When the orthorhombic InAl2NP2 (100) surface (Imm2, no. 44) (7.5 Å slab) is calculated with GGA-PBEsol, the E_vac − E_VBM is 5.62 eV.

We ran HSE on the (010) surface of HgZnSSe (Pm) (10.1 Å film) and found that its E_vac − E_VBM is 6.20 eV.

We ran HSE12s on a two-dimensional (2D) nanosheet of monoclinic Hf3S2Se2Te2 (C2, no. 5) (2L) and found that its E_vac − E_VBM is 5.85 eV.

We ran GGA-PBEsol on the orthorhombic ordered Mg0.4Cd0.6S0.6Se0.4 (100) surface (Imm2, no. 44) (4.2 Å slab) and found that its E_vac − E_VBM is 5.87 eV.

We ran GGA-PBEsol on the (0001) surface of BeO (P63/m) (5.5 Å film) and found that its E_vac − E_VBM is 7.50 eV.

We ran r²SCAN+D3(BJ) on a two-dimensional (2D) nanosheet of orthorhombic YFBr2 (Immm, no. 71) (4L) and found that its E_vac − E_VBM is 7.78 eV.

When the wurtzite-derived Mg2SbN3 (100) surface (10.3 Å slab) is calculated with HSE, the E_vac − E_VBM is 5.59 eV.

We ran r²SCAN+D3(BJ) on a two-dimensional (2D) nanosheet of monoclinic Pt3Se4Te2 (Cm, no. 8) (1 monolayer) (remark: doubtful) and found that its E_vac − E_VBM is 5.14 eV.

When the monoclinic SrCF (010) surface (C2/m, no. 12) (8.1 Å slab) is calculated with r²SCAN+rVV10, the E_vac − E_VBM is 4.81 eV.

When the (100) surface of CdHg4Se2Te3 (I-4m2) (9.0 Å film) is calculated with AM05, the E_vac − E_VBM is 5.06 eV.

When the (11-20) surface of CsNaCd2Sb2 (P-3m1) (7.3 Å film) is calculated with HSE (remark: doubtful: this k-mesh is coarse for a metal), the E_vac − E_VBM is 3.81 eV.

We ran HSE on the orthorhombic ordered PbSe0.5Te0.5 (100) surface (Pmmn, no. 59) (13.3 Å slab) and found that its E_vac − E_VBM is 4.87 eV.

We ran GGA-PBEsol on the orthorhombic LaYSc2O6 (010) surface (Pmn2_1, no. 31) (11.5 Å slab) and found that its E_vac − E_VBM is 5.63 eV.

We ran HSEsol on a two-dimensional (2D) nanosheet of orthorhombic SrO4Cl2 (Ccce, no. 68) (2L) and found that its E_vac − E_VBM is 5.63 eV.

We ran HISS on the tetragonal Cs2SbOF5 (100) surface (I4mm, no. 107) (9.5 Å slab) and found that its E_vac − E_VBM is 7.87 eV.

When the tetragonal Ag2GaBS4 (100) surface (I-4, no. 82) (11.0 Å slab) is calculated with HSE, the E_vac − E_VBM is 6.29 eV.